Calculated properties

[PBEsol ΔSCF on r2SCAN+rVV10 geometries] hydroxylated α-Al2O3(0001), with 15.3 bridging OH per nm², C atom (in a molecule with no bond to the surface; bonded to 2 H, C and Ru; one of 2 alike) of intact adsorbed (2,4-dimethylpentadienyl)(ethylcyclopentadienyl)ruthenium, coverage 0.73 per nm² (remark: not checked against measurements): core-level C 1s binding-energy shift (relative to C bonded to 2 H, C and Ru in gaseous Ru(EtCp)(dmpd)) = -1.05 eV
[r2SCAN ΔSCF on r2SCAN+rVV10 geometries] bare RuAl(110), C atom (in C5H16NSi2; bonded to 3 H and Si; one of 5 alike) of reacted SiMe3(NHSiMe3) (split into C5H16NSi2 (on Ru) and CH3 (on Ru)), coverage 1.00 per nm² (remark: not checked against measurements; other products may be lower): core-level C 1s binding-energy shift (relative to C bonded to 3 H and Si in gaseous SiMe3(NHSiMe3), after adding the adsorbate-free surface's work function) = -0.72 eV
[PBEsol ΔSCF on r2SCAN+rVV10 geometries] clean (111) surface of Cu2O, C atom (in C3H9Si; bonded to 3 H and Si; one of 3 alike) of reacted SiHMe3 (split into C3H9Si (on O) and OH (with O from the slab, with no bond to the surface)), 0.81 nm⁻² coverage (remark: not checked against measurements; another termination may be more stable; the surface is metastable, as it has a lower form; includes a rearrangement of the slab; other products may be lower): core-level C 1s binding-energy shift (relative to C bonded to 3 H and Si in gaseous SiHMe3) = -0.53 eV
[PBEsol ΔSCF on r2SCAN+rVV10 geometries] hydroxylated wurtzite ZnO(10-10) bearing terminal OH, bridging OH and H2O at 3.0, 3.0 and 3.0 per nm² respectively, C atom (in C8H25HfN4; bonded to 3 H and N; one of 8 alike) of reacted Hf(NMe2)4 (turned into C8H25HfN4 (with H from the slab, on O)), 0.75 nm⁻² coverage (remark: not checked against measurements; other products may be lower): carbon 1s core-electron binding-energy shift relative to C bonded to 3 H and N in gaseous Hf(NMe2)4, averaged over 8 such atoms = -0.66 eV
[RPBE ΔSCF on r2SCAN+rVV10 geometries] clean (010)-oriented NiSi surface (Pnma convention, b shorter than a and c), C atom (bonded to H and 2 C; one of 2 alike) of adsorbed MgCp2 (with a ligand detached from its metal), 0.89 nm⁻² coverage (remark: not checked against measurements; the thin slab distorts; the surface is metastable, as it has a lower form; partly dissociated, with a bond stretched by over 18%; at best metastable, as a reacted form is lower): core-level C 1s binding-energy shift (relative to C bonded to H, 2 C and Mg in gaseous MgCp2, after adding the adsorbate-free surface's work function) = -1.02 eV
[r2SCAN ΔSCF on r2SCAN+rVV10 geometries] bare Cu(111), C atom (bonded to 3 H and O; one of 3 alike) of intact adsorbed SiMe(OMe)3, coverage 1.14 per nm² (remark: not checked against measurements): core-level C 1s binding-energy shift (relative to C bonded to 3 H and O in gaseous SiMe(OMe)3, after adding the adsorbate-free surface's work function) = -0.64 eV, initial-state part of the C 1s shift (relative to C bonded to 3 H and O in gaseous SiMe(OMe)3, after adding the adsorbate-free surface's work function) = 1.62 eV, final-state (screening) part of the C 1s shift (relative to C bonded to 3 H and O in gaseous SiMe(OMe)3, after adding the adsorbate-free surface's work function) = -2.26 eV
[r2SCAN ΔSCF on r2SCAN+rVV10 geometries] clean (0001) surface of cobalt, C atom (bonded to 2 H, C and Al; C-C 1.53 Å, C-Al 2.03 Å) of intact adsorbed AlEt3, 1.19 nm⁻² coverage (remark: not checked against measurements; partly dissociated, with a bond stretched by over 18%; at best metastable, as a reacted form is lower): core-level C 1s binding-energy shift (relative to C bonded to 2 H, C and Al in gaseous AlEt3, after adding the adsorbate-free surface's work function) = -1.17 eV, initial-state part of the C 1s shift (relative to C bonded to 2 H, C and Al in gaseous AlEt3, after adding the adsorbate-free surface's work function) = 1.50 eV, final-state (screening) part of the C 1s shift (relative to C bonded to 2 H, C and Al in gaseous AlEt3, after adding the adsorbate-free surface's work function) = -2.67 eV
[PBEsol ΔSCF on r2SCAN+rVV10 geometries] bare CoSi2(111), ending in a Si-Co-Si trilayer, C atom (in C8H21N2Si; bonded to N and 3 C; C-N 1.48 Å, C-C 1.52 to 1.53 Å) of reacted SiH2(NHtBu)2 (split into C8H21N2Si (on Co and Si) and H (on Co and Si)), coverage 0.91 per nm² (remark: not checked against measurements; other products may be lower; the hole is probably overscreened in this small cell; a charge-transfer final state, so the main line may lie higher): core-level C 1s binding-energy shift (relative to C bonded to N and 3 C in gaseous SiH2(NHtBu)2, after adding the adsorbate-free surface's work function) = -0.05 eV
[RPBE ΔSCF on r2SCAN+rVV10 geometries] 0.5 ML O(3-fold hollow)/Mo(110)-(2×1), C atom (bonded to 3 H and C; one of 2 alike) of intact adsorbed iPrOH, 0.89 nm⁻² coverage (remark: not checked against measurements; the hole is probably overscreened in this small cell): core-level C 1s binding-energy shift (relative to C bonded to 3 H and C in gaseous iPrOH, a mean over 2 such atoms, after adding the adsorbate-free surface's work function) = -0.23 eV
[HSE06 ΔSCF on r2SCAN+rVV10 geometries] hydroxylated monoclinic HfO2(-111) surface (2.3 terminal OH/nm², 2.3 bridging OH/nm²), C atom (bonded to H, 2 C and Ru; one of 5 alike) of intact adsorbed (2,4-dimethylpentadienyl)(ethylcyclopentadienyl)ruthenium, 0.76 nm⁻² coverage (remark: not checked against measurements): core-level C 1s binding-energy shift (relative to C bonded to H, 2 C and Ru in gaseous Ru(EtCp)(dmpd), a mean over 5 such atoms) = 0.01 eV
[PBEsol ΔSCF on r2SCAN+rVV10 geometries] fluorinated anatase TiO2(101) surface holding 5.2 bridging and 5.2 terminal F per nm², C atom (bonded to 3 H and C) of intact adsorbed acetic acid, 0.86 nm⁻² coverage (remark: not checked against measurements): C 1s BE shift (reference: C attached to C and 3 H in AcOH vapor) = 0.03 eV
[PBEsol ΔSCF on r2SCAN+rVV10 geometries] β-Si3N4(0001) with 6.0 NH2 and 6.0 NH per nm², C atom (in a molecule with no bond to the surface; bonded to 2 H, O and C; one of 3 alike) of intact adsorbed (3-aminopropyl)triethoxysilane, coverage 0.67 per nm² (remark: not checked against measurements): core-level C 1s binding-energy shift (relative to C bonded to 2 H, O and C in gaseous APTES) = -0.85 eV
[PBEsol ΔSCF on r2SCAN+rVV10 geometries] clean m-ZrO2(-111), C atom (bonded to 2 O and C, and to O of the surface) of intact adsorbed EtCOOH, 0.75 nm⁻² coverage (remark: not checked against measurements; at best metastable, as a reacted form is lower; a bond of the surface opens): core-level shift of C 1s with respect to the C bonded to 2 O and C in gaseous propanoic acid = -0.85 eV
[HSE06 ΔSCF on r2SCAN+rVV10 geometries] a-InGaZnO4 with OH coverage of 6.9 nm⁻², C atom (bonded to 3 H and N; one of 6 alike) of intact adsorbed In(NMe2)3, 0.86 nm⁻² coverage (remark: not checked against measurements; one small patch, and a learned potential made the glass; the surface is metastable, as it has a lower form): core-level C 1s binding-energy shift (relative to C bonded to 3 H and N in gaseous In(NMe2)3) = -0.23 eV
[LAK ΔSCF on r2SCAN geometries] Ti3AlC(001)/m-HfO2(001)/Ti3AlC(001) MIM structure, C atom (bonded to 6 Ti at 2.03 to 2.16 Å; 4.1 Å from the defect's centre; 2.0 Å into the electrode from the electrode's outer plane) at N on C's site (2.1 Å into the electrode from the electrode's outer plane) in a stack (remark: atoms' shifts narrowly missed their lab check; one small model of the interface; the stack's own moments are left out): C 1s chemical shift relative to the same atom in the absence of the defect = 0.02 eV
[r2SCAN ΔSCF on r2SCAN+rVV10 geometries] clean (0001) surface of titanium, C atom (in C4H10NSi; bonded to 2 H and Si, and to 2 Ti of the surface) of reacted SiMe2(NMe2)2 (split into C4H10NSi (on Ti), 2 × H (on Ti) and C2H6N (on Ti)), 0.84 nm⁻² coverage (remark: not checked against measurements; other products may be lower): vacuum-referenced C 1s binding-energy shift (work function of the adsorbate-free surface added) vs. gas-phase SiMe2(NMe2)2 (C bonded to 3 H and Si) = -1.37 eV, initial-state part of the C 1s shift (relative to C bonded to 3 H and Si in gaseous SiMe2(NMe2)2, after adding the adsorbate-free surface's work function) = 2.22 eV, final-state (screening) part of the C 1s shift (relative to C bonded to 3 H and Si in gaseous SiMe2(NMe2)2, after adding the adsorbate-free surface's work function) = -3.59 eV